{"formula": "adsorbate-free W(110) against non-crystalline Si3N4 with 4.3 NH2 and 4.3 NH per square nanometre", "case": "initial uptake of tetrakis(dimethylamido)hafnium after the inhibitor thiophene (100 Pa; a layer with a one-molecule gap in each cell wherever it stays), precursor at 10 Pa", "xc": "transition-state theory on rev-vdW-DF2//r²SCAN+rVV10 (no better than guessing on published processes)", "remark": "this method missed its lab check on sticking probabilities; first steps on ideal surfaces, not a film's selectivity; one patch of a glass that a learned potential made; the slab has a lower form; this approach missed its lab check on selectivity; uptake on W(110) is rough", "log10 of the uptake rate on W(110) over that on Si3N4 (150 °C)": -2.6, "log10 of the uptake rate on W(110) over that on Si3N4 (250 °C)": -2.1, "log10 of the uptake rate on W(110) over that on Si3N4 (350 °C)": -1.8}